Computed values

We ran HSE06 on a neutral B monovacancy (V_B) (site 1 of 2) in monoclinic InAlB2N4 (Pm) (32-atom supercell, elemental reference states) (remark: doubtful: it includes the strain energy of another functional's geometry) and found that its formation energy E_f is 7.03 eV.